## cubic Ba₃AlO (Pm-3m, cubic)
SevenNet-0 (machine-learned potential) results
formation energy: -1.11 eV per atom

## Cr2NiAu3Pd2 (Fmmm)
BEEF-vdW results
formation energy: 0.02 eV per atom

## rhombohedral ordered ZnS₀.₈Te₀.₂ (R3m, rhombohedral)
r2SCAN+SOC results
formation energy: -0.85 eV per atom

## rhombohedral KTaF₆ (R-3m, rhombohedral)
HSE06 results
remark: doubtful: it includes the strain energy of another functional's geometry
formation energy: -3.37 eV per atom